Within LAK, Ru₉Rh in P6̄m2 ((0001) plane strained biaxially by -2%) is found to have a density of states within about 0.2 eV of the Fermi level of 0.789 states/eV per atom.
ordered VSe₀.₅S₀.₅ in P6̄m2 was studied in DFT (PBE), where its density of states within about 0.2 eV of the Fermi level equals 0.860 states/eV per atom and its mean Fermi velocity equals 3.053 10⁵ m/s.
Within rev-vdW-DF2, AgMgAuSn in F4̄3m is found to have a density of states within about 0.2 eV of the Fermi level of 0.326 states/eV per atom and a mean Fermi velocity of 8.906 10⁵ m/s.
Within DFT (PBE), ZrMoCu₆ in Pmm2 is found to have a density of states within about 0.2 eV of the Fermi level of 0.427 states/eV per atom.